When half-Heusler TiRhSb (space group F-43m) is calculated with DFT (r2SCAN), the magnetic moment per atom is 0.00 μB per atom.
When Na3Ba2N (space group P-3m1) is calculated with DFT (r2SCAN), the magnetic moment per atom is 0.00 μB per atom.
When NaHfOsH6 (space group F-43m) is calculated with DFT (r2SCAN), the magnetic moment per atom is 0.09 μB per atom.
When LiRhS2 (space group P-3m1) is calculated with DFT (r2SCAN), the magnetic moment per atom is 0.00 μB per atom.